## orthorhombic TiSnTe4 in #17
AM05 results
remark: doubtful: it includes the strain energy of another functional's geometry
formation energy from the elements: -0.30 eV/atom

## tetragonal Fr2KInH2F4 in #139
r²SCAN results
formation energy from the elements: -2.10 eV/atom

## cubic NbAgCu4 in #216
rSCAN results
remark: doubtful: it includes the strain energy of another functional's geometry
formation energy from the elements: 0.11 eV/atom

## SrAuCuGe2 in I-4m2
MS-B86bl results
formation energy from the elements: -0.47 eV/atom

## Sn2GePb5 in R3m
GGA-PBEsol results
formation energy from the elements: 0.26 eV/atom

## cubic Si3As4 in #215
GGA-PBEsol results
formation energy from the elements: -0.02 eV/atom

## rhombohedral GaScSeTe2 in #166
optB88-vdW results
remark: doubtful: it includes the strain energy of another functional's geometry
formation energy from the elements: -0.81 eV/atom

## RhIn2 in P4/mmm
HSE results
remark: doubtful: it includes the strain energy of another functional's geometry
formation energy from the elements: -0.50 eV/atom

## orthorhombic Hf2VCN2 in #44
GGA-PBEsol results
remark: not the ground state; doubtful
formation energy from the elements: -1.34 eV/atom

## rhombohedral ordered Ta1.5Nb1.5Ir in #155
HSE results
remark: doubtful: it includes the strain energy of another functional's geometry
formation energy from the elements: -0.58 eV/atom

## rhombohedral CdSnGe2O6 in #146
DFT-LDA results
remark: doubtful: it relaxed to a cell whose proportions differ from the given one's by over 8%
formation energy from the elements: -1.75 eV/atom

## rhombohedral ZnZrO3 in #161
r²SCAN results
formation energy from the elements: -2.81 eV/atom